First-principles data

crystal	symmetry	theory	result
Fr2HCl	R-3m	GGA-PBEsol	elastic constant C33 17.91 GPa; elastic constant C44 9.82 GPa; Poisson's ratio (Hill average) 0.256; longitudinal speed of sound in a polycrystal 1.916 km/s; transverse speed of sound in a polycrystal 1.097 km/s; elastic Debye temperature 107.9 K
RuNi3Al4	P4/mmm	GGA-PBEsol	elastic constant C33 226.0 GPa; elastic constant C44 120.0 GPa; Poisson's ratio (Hill average) 0.311; longitudinal speed of sound in a polycrystal 6.597 km/s; transverse speed of sound in a polycrystal 3.456 km/s; elastic Debye temperature 500.6 K
KBaSb	P63/mmc	GGA-PBEsol	elastic constant C33 48.21 GPa; elastic constant C44 16.39 GPa; Poisson's ratio (Hill average) 0.257; longitudinal speed of sound in a polycrystal 3.167 km/s; transverse speed of sound in a polycrystal 1.810 km/s; elastic Debye temperature 179.1 K
SrIn2P2	R-3m	GGA-PBEsol	elastic constant C33 103.0 GPa; elastic constant C44 32.98 GPa; Poisson's ratio (Hill average) 0.240; longitudinal speed of sound in a polycrystal 4.587 km/s; transverse speed of sound in a polycrystal 2.682 km/s; elastic Debye temperature 299.9 K
LaGa<sub>2</sub>	P6/mmm	r²SCAN	elastic constant C33 116.6 GPa; elastic constant C44 57.17 GPa; Poisson's ratio (Hill average) 0.186; longitudinal speed of sound in a polycrystal 4.829 km/s; transverse speed of sound in a polycrystal 2.999 km/s; elastic Debye temperature 341.7 K
Ti<sub>3</sub>Mo<sub>2</sub>Al	P4/mmm	GGA-PBEsol	elastic constant C33 223.0 GPa; elastic constant C44 21.58 GPa; Poisson's ratio (Hill average) 0.379; longitudinal speed of sound in a polycrystal 5.693 km/s; transverse speed of sound in a polycrystal 2.514 km/s; elastic Debye temperature 338.1 K
ReIr<sub>4</sub>	I4/m	GGA-PBEsol	elastic constant C33 648.4 GPa; elastic constant C44 293.2 GPa; Poisson's ratio (Hill average) 0.242; longitudinal speed of sound in a polycrystal 5.631 km/s; transverse speed of sound in a polycrystal 3.286 km/s; elastic Debye temperature 449.0 K
Ge<sub>5</sub>C<sub>3</sub>	I-42m	BEEF-vdW	elastic constant C33 213.7 GPa; elastic constant C44 124.0 GPa; highest zone-centre vibration of the computed cell 617.8 cm⁻¹; Poisson's ratio (Hill average) 0.167; Vickers hardness (empirical estimate) 15.23 GPa; longitudinal speed of sound in a polycrystal 6.714 km/s
PdPbF<sub>6</sub>	R-3m	GGA-PBEsol	elastic constant C33 144.9 GPa; elastic constant C44 24.87 GPa; Poisson's ratio (Hill average) 0.378; longitudinal speed of sound in a polycrystal 3.551 km/s; transverse speed of sound in a polycrystal 1.573 km/s; elastic Debye temperature 222.9 K
Hf<sub>3</sub>NbCN<sub>2</sub>	I4mm	GGA-PBEsol	elastic constant C33 423.9 GPa; elastic constant C44 126.1 GPa; Poisson's ratio (Hill average) 0.278; longitudinal speed of sound in a polycrystal 5.739 km/s; transverse speed of sound in a polycrystal 3.184 km/s; elastic Debye temperature 449.4 K
Cu<sub>3</sub>TaSSe<sub>3</sub>	R3m	GGA-PBEsol	elastic constant C33 64.58 GPa; elastic constant C44 29.84 GPa; Poisson's ratio (Hill average) 0.242; longitudinal speed of sound in a polycrystal 3.478 km/s; transverse speed of sound in a polycrystal 2.029 km/s; elastic Debye temperature 241.1 K
ZrNi<sub>2</sub>In<sub>5</sub>	I4/mmm	GGA-PBEsol	elastic constant C33 156.3 GPa; elastic constant C44 56.19 GPa; Poisson's ratio (Hill average) 0.291; longitudinal speed of sound in a polycrystal 4.368 km/s; transverse speed of sound in a polycrystal 2.371 km/s; elastic Debye temperature 298.9 K
V<sub>2</sub>W<sub>6</sub>CN<sub>7</sub>	P3m1	GGA-PBEsol	elastic constant C33 821.5 GPa; elastic constant C44 176.0 GPa; Poisson's ratio (Hill average) 0.260
In<sub>3</sub>P<sub>2</sub>As	P6<sub>3</sub>mc	GGA-PBEsol	elastic constant C33 123.3 GPa; elastic constant C44 24.52 GPa; Poisson's ratio (Hill average) 0.294; Vickers hardness (empirical estimate) 4.516 GPa; longitudinal speed of sound in a polycrystal 4.500 km/s; transverse speed of sound in a polycrystal 2.430 km/s
Ti<sub>2</sub>AgAl<sub>3</sub>	P3m1	GGA-PBEsol	elastic constant C33 232.8 GPa; elastic constant C44 35.70 GPa; Poisson's ratio (Hill average) 0.343; longitudinal speed of sound in a polycrystal 5.668 km/s; transverse speed of sound in a polycrystal 2.773 km/s; elastic Debye temperature 364.7 K
Ta<sub>6</sub>TiC<sub>7</sub>	R-3m	GGA-PBEsol	elastic constant C33 580.8 GPa; elastic constant C44 263.9 GPa; Poisson's ratio (Hill average) 0.218